{"formula": "Sb substituting for Si at the metastable form of the coincidence interface of Si-terminated NiSi2(111) with N-terminated TiN(111)", "case": "one solute atom per 0.88 nm², matched at 7:12 surface cells, rotated by 10.9°, TiN strained by -2.8% and -2.8%", "xc": "RPBE", "remark": "the same calculation in r2SCAN missed its lab check; an idealized interface, with no sites tried inside the TiN; the clean interface may be only metastable; the fracture surfaces are metastable; the conductor would break within itself first", "Rice-Wang embrittlement energy per solute atom, signed negative for embrittlers and positive for cohesion enhancers, solute ending up on the TiN fracture surface [eV]": -1.65}